1. InGaZnO4 quenched into the amorphous state at 270 K ps⁻¹, Ga atom (bonded to 4 O; 3.58 Å from the defect) at an O vacancy (charge +2; the missing O was bonded to 1 In, 1 Ga and 1 Zn; nearest metals In at 2.6 Å, Zn at 2.7 Å, Zn at 2.8 Å, Ga at 2.9 Å and In at 3.1 Å): r2SCAN (remark: not checked against measurements; a learned potential made the glass; includes a lasting rearrangement of the glass; without the cell's charged background, about 0.2 eV higher per unit of positive charge; with the core hole its sign may differ) initial-state gallium 1s core-electron binding energy minus its mean value in the film without defects 0.17 eV, initial-state Ga 1s core-level shift (CLS) from the same atom's binding energy in the pristine structure 0.08 eV